First-principles data

Within MACE-MPA-0 (machine-learned potential), LaIn₂BO₆ [R32, no. 155] is found to have a shear modulus (Hill average) of 17.92 GPa, a Young's modulus (Hill average) of 50.64 GPa, an elastic constant C11 of 144.4 GPa, an elastic constant C12 of 117.3 GPa, an elastic constant C13 of 57.18 GPa and an elastic constant C33 of 137.6 GPa.